Computed values

Within r2SCAN+rVV10, O2 adsorbed on a free monolayer of h-BN (coverage 0.74 per nm², intact) is found to have a shortest nonbonded distance from O of the adsorbed species to B of the substrate surface of 3.11 Å and a largest Δd(O-O) on adsorption of 0.001 Å.